Computed values

Calculations on the (0001) surface plane of Al4 Ga2 O9 (P-3c1, #165) (Al-terminated, with 3 O and Al beneath, from the bulk band edges) with r²SCAN yield an ionisation energy of 6.8 eV. Calculations on the (0001) surface plane of Ir2 Rh1 Y4 (R-3m, #166) (Y-terminated, with Ir beneath) with r²SCAN yield a specific surface energy of 0.9 J/m². With r²SCAN, we obtain for the (11-21) surface of Ta2N (P-31m) (ending in half a plane of N over 3 Ta) a vacuum work function of 4.2 eV. Calculations on the (001) surface plane of Al1 Cs3 P2 (P21/c, #14) (Cs-terminated, with Cs, P, Cs, P, Cs, Cs and Al beneath, from the bulk band edges) with HSE yield a conduction band minimum below the vacuum level of 0.4 eV. Calculations on the (110) surface of ThGeO4 (I41/amd) (ending in 2 O over ThGe, from the bulk band edges) with r²SCAN yield an ionisation energy of 7.8 eV. Calculations on the (10-10) surface of Sm2Zn6Ge3 (P-62m) (ending in Ge over Sm) with r²SCAN yield an average surface stress (fxx + fyy)/2 (positive in tension) of -0.1 N/m. Calculations on zinc-site lithium in As3 P1 Sn2 Zn2 (C2, #5) (at the defect's most favorable μ limit) with r²SCAN+rVV10 with HSE06 band edges yield a defect formation energy of the 0 charge state for EF at the valence band edge of 0.87 eV and a defect formation energy of the -1 charge state for EF at the valence band edge of 0.89 eV. With r²SCAN, we obtain for the Ca–Cu antisite pair in Ca1 Cu1 O7 P2 (P21/c, #14) (charge: 0) a ΔE for site exchange of a nearby atom pair of 1.96 eV. With HSE, we obtain for a vacancy on the yttrium sublattice in H6 Na1 Ru1 Y1 (F-43m, #216) (remark: further charges may be stable) a (−1/−3) thermodynamic transition level above the valence band edge of 2.58 eV and a (−1/−3) thermodynamic transition level below the conduction band edge of 1.37 eV. With r²SCAN+rVV10, we obtain for the (20-1) surface of SrLaO (C2/m) (ending in O over La) an average surface stress (fxx + fyy)/2 (positive in tension) of 0.3 N/m. Calculations on the (010) surface plane of Ba14 Cu2 In4 N7 (P2/m, #10) (terminated by 2 Ba (out of Ba7CuN2), with 2 In beneath and, on the other side, terminated by Ba5CuN2 (out of Ba7CuN2), with Ba9CuN6, Ba7CuN2, 2 In, Ba5CuIn4N4, 2 In, Ba7CuN2, Ba9CuN6, Ba7CuN2 and 2 In beneath) with r²SCAN+rVV10 yield a mean E_surf of 0.68 J/m² and a mean direction-averaged surface stress (tensile positive) of 0.3 N/m. With HSE, we obtain for zirconium-site germanium in m-zirconium(IV) oxide a (+2/0) thermodynamic transition level above the valence band edge of 0.99 eV, a (+2/0) thermodynamic transition level below the conduction band edge of 4.27 eV, a (0/−2) thermodynamic transition level above the valence band edge of 3.72 eV and a (0/−2) thermodynamic transition level below the conduction band edge of 1.53 eV. With r²SCAN with HSE06 band edges, we obtain for interstitial scandium in 2H-copper scandium oxide (at the defect's most favorable μ limit) (remark: further charges may be stable) a defect formation energy of the -3 charge state for EF at the valence band edge of 16.38 eV. With r²SCAN with HSE06 band edges, we obtain for scandium-site vanadium in scandium tungstate (Sc2W3O12) (Pbcn, #60) (at the defect's most favorable μ limit) a defect formation energy of the +2 charge state for EF at the valence band edge of -3.91 eV, a defect formation energy of the +1 charge state for EF at the valence band edge of -2.27 eV, a defect formation energy of the 0 charge state for EF at the valence band edge of 0.45 eV and a defect formation energy of the -1 charge state for EF at the valence band edge of 4.78 eV. Calculations on a chemically disordered alloy of V0.062Cd0.938S (P63mc, #186) with r²SCAN+rVV10 yield an average magnitude of the local V spin moment (atomic spheres) of 2.26 μB. With r²SCAN with HSE06 band edges, we obtain for antisite beryllium on the zinc sublattice in Be1 N4 Si2 Zn1 (I-4, #82) (at the defect's most favorable μ limit) (remark: further charges may be stable; Its formation energy is below zero at every Fermi level, so either the crystal takes up this defect in bulk, or a competing phase that would limit it isn't listed) a ΔHf (EF = E_VBM + Eg/2) of -0.12 eV. With r²SCAN with HSE06 band edges, we obtain for oxygen-site sulfur in rutile germanium(IV) oxide (remark: further charges may be stable) a N_unpaired (q = +1) of 1 and a N_unpaired (q = 0) of 0.00. With r²SCAN with HSE06 band edges, we obtain for Si on Al's site in Cu2AlBSe4 (I-4) a (+1/−1) thermodynamic transition level above the valence band edge of 1.64 eV, a (+1/−1) thermodynamic transition level below the conduction band edge of 1.00 eV, a (−1/−3) thermodynamic transition level above the valence band edge of 2.56 eV and a (−1/−3) thermodynamic transition level below the conduction band edge of 0.08 eV. With r²SCAN with HSE06 band edges, we obtain for oxygen-site carbon in Mg1 O4 Te1 (P2/c, #13) (4g site at fractional coordinates 0.28, 0.4, 0.07, in equilibrium with the competing phases the host would decompose into) a defect formation energy of the +2 charge state for EF at the valence band edge of 4.19 eV, a defect formation energy of the +1 charge state for EF at the valence band edge of 4.63 eV, a defect formation energy of the 0 charge state for EF at the valence band edge of 6.96 eV, a defect formation energy of the -1 charge state for EF at the valence band edge of 10.55 eV and a defect formation energy of the -2 charge state for EF at the valence band edge of 13.81 eV. Calculations on indium-site magnesium in luzonite-type In3GaAs4 (P-43m, #215) with r²SCAN+rVV10 with HSE06 band edges yield a (0/−1) thermodynamic transition level above the valence band edge of 0.03 eV and a (0/−1) thermodynamic transition level below the conduction band edge of 0.55 eV. Calculations on the (110) surface of Ge2SeS (Pmc21) (ending in SeS over Ge) with r²SCAN+rVV10 yield a specific surface energy of 0.5 J/m². With r²SCAN, we obtain for the (102) surface plane of Bi2 Br1 Eu1 O4 (P4/mmm, #123) (O-terminated, with O and Bi beneath) an average surface stress (fxx + fyy)/2 (positive in tension) of 0.9 N/m. Calculations on a neutral vacancy on the silicon sublattice in calcio-olivine (calcium orthosilicate) (Si-rich regime) with r²SCAN yield a total magnetic moment change ΔM of 0.0 μB. Calculations on the (10-11) surface plane of P1 Sb3 Zr5 (P63/mcm, #193) (terminated by a half-occupied layer of Zr2P, with ZrSb, ZrSb, ZrSb, Zr2P and Sb beneath) with r²SCAN yield a specific surface energy of 1.2 J/m².